Calculated properties

- FeB [Cmcm]: DFT (PBE) formation energy -0.38 eV per atom; vs measured: FeB (orthorhombic, Pnma): formation enthalpy -72.8 kJ/mol, or -0.377 eV/atom (298 K)